the gas-phase reaction MgFCl → MgCl + F was studied in PBE0-D3(BJ), where its Mg-F distance to the leaving ligand in the reactant equals 1.746 Å, its total Wiberg-Mayer bond order to the leaving ligand equals 0.23, its relaxed force constant of the bond that breaks equals 344 N/m, its Bader charge on the leaving ligand in the reactant equals -0.89 e and its electronic dissociation energy to unrelaxed fragments equals 558 kJ/mol.